crystal & system & functional & remark & BE(Si 2p) − mean BE(Si 2p inside defect-free Si) [eV] \\
\hline
atomistic model 3 of SiO$_2$ on the (001) surface of silicon & Si atom (bonded to 1 O at 1.64 Å and 3 Si at 2.32 to 2.35 Å; 3.0 Å from the defect's centre; 2.4 Å into the Si from the interface) at a regular Si-Si bond with added H (charge 0; spin moment 1 μB; 0.5 Å into the Si from the interface) in a stack & HSE06 ΔSCF & atoms' shifts narrowly missed their lab check; one small model of the interface; the mean of any spin-split line; the passivant doesn't stay bonded at the defect; the named bond stays whole, and another breaks; the frozen core made Si's shifts 12% too large in test molecules & 0.55 \\